Calculated properties

crystal, space group, system, functional, result
Ni3Pt, "C2/m, No. 12", "(100) slab, film thickness 8.5 Å", PBE, mean NN distance 2.514 Å; geometric slab thickness excluding atomic radii 6.443 Å; minimum nearest-neighbour distance 2.490 Å
BiSb3SeTe5, Cm, "sheet, 1 layer", PBE+D3(BJ), mean NN distance 2.966 Å; thickness excluding van der Waals radii 7.513 Å; cell parameter a 4.223 Å; b-axis length 7.323 Å
C49 TiSi2, Cmcm, "(100) surface, 8.9 Å film", PBE, mean NN distance 2.485 Å; geometric slab thickness excluding atomic radii 7.411 Å; minimum nearest-neighbour distance 2.382 Å
Ga2La, "Imma, No. 74", "(001) slab, film thickness 4.2 Å", r2SCAN, mean NN distance 2.769 Å; geometric slab thickness excluding atomic radii 2.796 Å; minimum nearest-neighbour distance 2.555 Å
ordered Mg0.8Cd0.2O, "Immm, No. 71", "(010) slab, film thickness 8.6 Å", LDA, mean NN distance 2.100 Å; geometric slab thickness excluding atomic radii 6.852 Å; minimum nearest-neighbour distance 2.041 Å
B2 InRh, -, "(110) slab, film thickness 13.5 Å", PBEsol, mean NN distance 2.716 Å; geometric slab thickness excluding atomic radii 11.62 Å; minimum nearest-neighbour distance 2.651 Å
Fe2KAs2, "I4/mmm, No. 139", "(101) slab, film thickness 3.6 Å", PBE, mean NN distance 2.539 Å; geometric slab thickness excluding atomic radii 2.642 Å; minimum nearest-neighbour distance 2.327 Å
TaNbN2, P-6m2, "(11-20) surface, 8.9 Å film", PBE, mean NN distance 2.117 Å; geometric slab thickness excluding atomic radii 7.415 Å; minimum nearest-neighbour distance 2.012 Å
Ga2TeSe, P3m1, "sheet, 2 layers", PBE+D3(BJ), mean NN distance 2.512 Å; thickness excluding van der Waals radii 12.96 Å; average interlayer spacing 8.071 Å
ordered PbS0.5Se0.5, "P4mm, No. 99", "(110) slab, film thickness 9.2 Å", PBE, mean NN distance 2.843 Å; geometric slab thickness excluding atomic radii 6.070 Å; minimum nearest-neighbour distance 2.713 Å
CdCaGeP2, "P63mc, No. 186", "(11-20) slab, film thickness 4.0 Å", PBEsol, mean NN distance 2.435 Å; geometric slab thickness excluding atomic radii 2.467 Å; minimum nearest-neighbour distance 2.260 Å
chalcopyrite GaAgSe2, "I-42d, No. 122", "(110) slab, film thickness 6.4 Å", PBE, mean NN distance 2.450 Å; geometric slab thickness excluding atomic radii 5.074 Å; minimum nearest-neighbour distance 2.348 Å